[r2SCAN + one-dimensional multiphonon theory with HSE06 coupling] alpha-Al2O3 (space group R-3c), Mo on Al's site, net spin 0 μB at charge +3 and 1 μB at charge +2 (remark: the repulsion is overstated; such values missed their lab check badly, and real capture can be far faster): hole capture cross-section σp at 300 K via direct multiphonon emission, defect charge q = +2 before capture = 2.1e-21 cm²